According to DFT-r2SCAN, Na3AlP2 (Ibam, No. 72) has an average Na Bader charge of 0.82 e, an average Al Bader charge of 2.12 e and an average P Bader charge of -2.29 e.
At the r2SCAN+rVV10 level, TaBSe (R-3m, No. 166) shows an average Ta Bader charge of 1.59 e, an average B Bader charge of -0.86 e and an average Se Bader charge of -0.73 e.
At the DFT-r2SCAN level, Ir2InB (Imm2, No. 44) shows an average Ir Bader charge of -0.47 e, an average In Bader charge of 0.68 e and an average B Bader charge of 0.26 e.
At the DFT-r2SCAN level, AuPO4 (C2/c) shows an average Au Bader charge of 1.39 e, an average P Bader charge of 3.86 e and an average O Bader charge of -1.31 e.
According to DFT-r2SCAN, ScPtGaSi (Amm2) has an average Sc Bader charge of 1.58 e, an average Pt Bader charge of -1.76 e, an average Ga Bader charge of 0.06 e and an average Si Bader charge of 0.13 e.
According to DFT-r2SCAN, MgZr2C (P63/mmc, No. 194) has an average Mg Bader charge of 0.72 e, an average Zr Bader charge of 0.80 e and an average C Bader charge of -2.31 e.
At the DFT-r2SCAN level, ZrAgZn17 (R3m, No. 160) shows an average Zr Bader charge of 1.44 e, an average Ag Bader charge of -0.20 e and an average Zn Bader charge of -0.07 e.
At the DFT-r2SCAN level, MgHfAu6 (C2/m, No. 12) shows an average Mg Bader charge of 1.65 e, an average Hf Bader charge of 1.94 e and an average Au Bader charge of -0.60 e.